DFT results

Q: What does PBEsol give for HgMnSSe (R3m)?
A: The ΔEf is -0.4 eV/atom.

Task: estimate the PBE result for MoCrMg₂O₈ (I-4m2) (remark: doubtful).
Answer: ΔEf -2.2 eV/atom

Task: estimate the PBEsol result for SnIn₂MgO₆ (P-6m2) (remark: doubtful: it includes the strain energy of another functional's geometry).
Answer: ΔEf -1.7 eV/atom

Q: What does r²SCAN+rVV10 give for TaCuO₃ (Cmcm) (remark: doubtful: it relaxed to a cell whose proportions differ from the given one's by over 8%)?
A: The ΔEf is -2.1 eV/atom.

Task: estimate the PBE result for InGa3O6 (R3).
Answer: ΔEf -1.7 eV/atom

Q: What does SevenNet-0 (machine-learned potential) give for V₃Sb₂Se₃ (P-62m)?
A: The ΔEf is -0.1 eV/atom.

Task: estimate the PET-MAD-S 1.6 (machine-learned potential) result for MgPbZnS3 (P3m1).
Answer: ΔEf -1.0 eV/atom

Q: What does r2SCAN give for PbZnTe2 (I4/mcm)?
A: The ΔEf is -0.4 eV/atom.